1. a Si vacancy near the interface of Si2N2O on Si(001), 5.2 Å into the Si from interface 1, at a site bonded to 4 Si: r²SCAN (remark: one site in one model; shallow levels aren't counted; a nearby site is lower; a lower state of another sort isn't counted) ground-state charge state in the p-type limit (E_F at the Si VBM) 0.00 e, stable charge state with the Fermi level at the conduction band minimum of Si -1 e